According to r2SCAN+rVV10, As1 Ge1 Te1 in Pnna, no. 52 has a hole effective mass along [001] of 1.3 m₀, a hole mass along the b-axis of 1.4 m₀ and an a-axis hole effective mass of 2.4 m₀.

At the DFT-r2SCAN level, Mg1 Mn2 S4 in Imma, no. 74 shows an a-axis hole effective mass of 0.69 m₀, a hole mass along the b-axis of 0.71 m₀ and a hole effective mass along [001] of 34 m₀.

At the DFT-r2SCAN level, O15 Pb5 Ti4 Zr1 in Cmm2, no. 35 shows an a-axis hole effective mass of 0.46 m₀, a hole mass along the b-axis of 0.50 m₀ and a hole effective mass along [001] of 1.1 m₀.

According to DFT-r2SCAN, KAu2F7 in C2/c has a valence-band hole effective mass at an angle of 15° to the reciprocal axis c* of 7.0 m₀, a hole mass along the b-axis of 7.2 m₀ and a mh at 15° to [100] of 33 m₀.

According to DFT-r2SCAN, Li1 P5 in Pna2₁, no. 33 has a hole mass along the b-axis of 0.55 m₀, an a-axis hole effective mass of 0.81 m₀ and a hole effective mass along [001] of 0.91 m₀.

At the DFT-r2SCAN level, H8 Ir1 La1 Li2 in P3̄, no. 147 shows an in-plane (ab) hole effective mass of 0.40 m₀ and a hole effective mass along [001] of 6.0 m₀.

At the r2SCAN+rVV10 level, Bi1 Br6 Sc1 in C2, no. 5 shows a mh at 7° to [100] of 1.1 m₀, a hole mass along the b-axis of 2.1 m₀ and a valence-band hole effective mass at an angle of 7° to the reciprocal axis c* of 2.5 m₀.

According to r2SCAN+rVV10, Bi2 O6 Ti1 Zn1 in Cm, no. 8 has a hole mass along the b-axis of 0.77 m₀ and an a-axis hole effective mass of 0.83 m₀.

At the r2SCAN+rVV10 level, Br9 C2 Er5 in P2₁/c, no. 14 shows a valence-band hole effective mass at an angle of 8° to the reciprocal axis c* of 7.5 m₀, a hole mass along the b-axis of 24 m₀ and a mh at 8° to [100] of 27 m₀.

At the r2SCAN+rVV10 level, Li2SrUTe4 in P2/m shows a hole mass along the b-axis of 0.77 m₀, an effective hole mass 4° away from the [101̄] direction of 4.3 m₀ and an effective hole mass 7° away from the [101] direction of 12 m₀.

According to r2SCAN+rVV10, As1 Na1 Te2 in C2, no. 5 has a hole effective mass mh* at 8° from the (100) normal of 0.23 m₀, a hole mass along the b-axis of 1.5 m₀ and a valence-band hole effective mass at an angle of 8° to c of 2.0 m₀.

According to DFT-r2SCAN, LiGa(SeO4)2 in C2/m has a hole mass along the b-axis of 1.2 m₀, a valence-band hole effective mass at an angle of 18° to the reciprocal axis c* of 3.5 m₀ and a mh at 18° to [100] of 13 m₀.

According to r2SCAN+rVV10, Ba2Mn2Bi2O in P63/mmc has an in-plane (ab) hole effective mass of 0.47 m₀ and a hole effective mass along [001] of 4.9 m₀.

At the r2SCAN+rVV10 level, Rb2 Sc1 Se4 Y1 in P2/m, no. 10 shows an a-axis hole effective mass of 0.47 m₀, a hole mass along the b-axis of 0.50 m₀ and a hole effective mass perpendicular to the ab plane of 3.6 m₀.

At the r2SCAN+U level, O22 Sr2 Ti13 in C2, no. 5 shows a hole effective mass mh* at 3° from the (100) normal of 7.9 m₀, a hole mass along the b-axis of 12 m₀ and a valence-band hole effective mass at an angle of 3° to c of 16 m₀.

According to r2SCAN+U, Cr1 F6 Na1 Zn1 in P3̄1c, no. 163 has an in-plane (ab) hole effective mass of 24 m₀ and a hole effective mass along [001] of 43 m₀.